Simulation summary

amorphous InGaZnO4 generated with a cooling rate of 3 K/ps, O atom (neighbours Ga at 1.84 Å (which has 4 O), In at 2.16 Å (4 O), In at 2.19 Å (6 O), In at 2.44 Å (6 O); 2.66 Å from the defect) at an O vacancy (charge +2; the missing O was bonded to 2 In, 1 Ga and 1 Zn; nearest metals Zn at 2.3 Å, Ga at 2.3 Å, In at 2.4 Å, In at 2.4 Å and Zn at 3.7 Å), broadened by 1 eV, energy scale aligned to the experimental peak of ZnO by LAK with a full core hole on r2SCAN geometries (remark: such values missed their lab check; a learned potential made the glass) => onset of the O K-edge absorption (where the cross-section reaches 0.25 Mb) 531.99 eV, centroid of the O K-edge absorption (over 528 to 548 eV) 538.62 eV, peak energy of the O K-edge absorption (1st of 3 peaks) 533.7 eV, peak energy of the O K-edge absorption (2nd of 3 peaks) 536.1 eV, peak energy of the O K-edge absorption (3rd of 3 peaks) 543.7 eV